Simulation summary

AlCl3 adsorbed on hydroxylated monoclinic HfO2(-111) with 2.3 × 10¹⁴ terminal and 2.3 × 10¹⁴ bridging OH per cm², coverage 0.76 per nm², intact; RPBE-D3//r2SCAN+rVV10 (remark: not checked against measurements; counts from the monomer, though the vapour can be largely dimers); adsorption energy (negative if bound): -2.66 eV
Si<sub>2</sub>Cl<sub>6</sub> adsorbed on Si(110)-(1×1)-H with monolayer H termination of the top Si atoms, molecularly adsorbed at 0.80 per nm²; RPBE-D3//r2SCAN+rVV10 (remark: not checked against measurements); adsorption energy (negative if bound): -0.37 eV
MeOH adsorbed on Mo(110), with half a layer of O in threefold hollows (2×1), molecularly adsorbed at 0.89 per nm²; r2SCAN+rVV10 in VASP (remark: not checked against measurements); adsorption energy (negative if bound): -1.02 eV
Al(OiPr)3 adsorbed on α-cristobalite SiO2(101) with 4.9 single silanols per nm², molecularly adsorbed at 0.61 per nm²; rev-vdW-DF2//r2SCAN+rVV10 (remark: the same calculation in r2SCAN+rVV10 missed its lab check; counts from the monomer, though the vapour can be largely dimers); adsorption energy (negative if bound): -1.94 eV
HfCp2Cl2 adsorbed on TiN(111), with a full layer of O in the places of the next N, coverage 1.08 per nm², intact; r2SCAN+rVV10 (remark: not checked against measurements; an idealized termination; a bond of the surface opens); adsorption energy (negative if bound): -0.93 eV
(CH<sub>3</sub>)<sub>3</sub>CNH<sub>2</sub> on Ir(111) with 11.6 preadsorbed F atoms per nm², cell cross-section 1.03 nm^2; RPBE//rev-vdW-DF2 (remark: the same calculation in rev-vdW-DF2 missed its lab check on clean surfaces); adsorption energy E<sub>ads</sub> (negative = bound): -1.46 eV; shift in adsorption energy vs. the clean surface (positive if weaker): -1.04 eV
SiI<sub>4</sub> on am-Al<sub>2</sub>O<sub>3</sub> with a surface OH concentration of 7.2×10¹⁴ cm⁻², molecularly adsorbed at 0.90 per nm²; ωB97M-V//r2SCAN+rVV10 (remark: not checked against measurements; one small patch, and a learned potential made the glass; the surface is metastable, as it has a lower form; at best metastable, as a reacted form is lower in r2SCAN+rVV10); adsorption energy (negative if bound): -0.88 eV